First-principles data

hexagonal DyInPt₂ [P6₃/mmc], (101̄6)-oriented surface
functional: DFT (PBEsol)
surface energy: 1.4 J/m²

Ti3Se3S [P63/m], (11-20) surface
functional: r2SCAN meta-GGA
surface energy: 0.8 J/m²

tetragonal NV₈ [P4₂/mnm], (2 1 0)-oriented surface
functional: r2SCAN meta-GGA
surface energy: 2.9 J/m²

rhombohedral GeLa₂Rh₃ [R3̄m], (101̄4)-oriented surface
functional: r2SCAN meta-GGA
surface energy: 1.2 J/m²

monoclinic Co₂Fe₈Ga [C2/m], (1 0 2)-oriented surface
functional: r2SCAN meta-GGA
surface energy: 2.4 J/m²

Hf3CuGa3 [C2/m], (100) surface
functional: r2SCAN meta-GGA
surface energy: 2.0 J/m²

rhombohedral C₂HfTi₂ [R3̄m], (011̄8)-oriented surface
functional: DFT (PBEsol)
surface energy: 2.0 J/m²

monoclinic AsCuGeS [Cc], (0 2 1)-oriented surface
functional: r2SCAN meta-GGA
remark: may be polar
surface energy: 0.6 J/m²

Ga11WSe30 [P1], (-121) surface
functional: r2SCAN+rVV10
remark: may be polar
surface energy: 0.2 J/m²

orthorhombic NbPd₂ [Immm], (0 0 1)-oriented surface
functional: r2SCAN meta-GGA
surface energy: 2.1 J/m²

orthorhombic PtSrZn [Cmcm], (0 1 1)-oriented surface
functional: r2SCAN meta-GGA
surface energy: 0.8 J/m²

orthorhombic C₂Nb₃ [Fddd], (1 0 2)-oriented surface
functional: r2SCAN meta-GGA
surface energy: 2.5 J/m²

monoclinic Ge₂O₄₈PdSi₂₁ [C2], (1 0 0)-oriented surface
functional: r2SCAN meta-GGA
surface energy: 1.9 J/m²

orthorhombic strontium orthoborate [Pnnm], (1 0 1)-oriented surface
functional: r2SCAN meta-GGA
surface energy: 0.8 J/m²

rhombohedral AgIrS₂ [R3̄m], (011̄5)-oriented surface
functional: r2SCAN meta-GGA
surface energy: 0.8 J/m²

Zr4O [Pm-3m], (310) surface
functional: r2SCAN meta-GGA
surface energy: 1.9 J/m²

Zn2SiSe4 [I-4], (100) surface
functional: r2SCAN meta-GGA
surface energy: 0.4 J/m²

NdPt2Zn9 [I41/amd], (210) surface
functional: r2SCAN meta-GGA
surface energy: 1.2 J/m²

tetragonal Al₂GeSe [I4̄2d], (1 0 1)-oriented surface
functional: r2SCAN meta-GGA
remark: may be polar
surface energy: 0.9 J/m²

cubic Laves phase Ir₂Y, (2 1 1)-oriented surface
functional: DFT (PBEsol)
surface energy: 2.3 J/m²

Cr3Ni7 [C2/m], (001) surface
functional: r2SCAN meta-GGA
surface energy: 2.6 J/m²

monoclinic C₂F₅LaN₄Sr₃ [Cm], (0 1 0)-oriented surface
functional: r2SCAN meta-GGA
surface energy: 0.7 J/m²

orthorhombic CaO₃V [Pnma], (1 0 0)-oriented surface
functional: r2SCAN meta-GGA
surface energy: 1.1 J/m²

rhombohedral N₃Sn₂Ti₅ [R3̄m], (101̄1)-oriented surface
functional: r2SCAN+rVV10
surface energy: 1.7 J/m²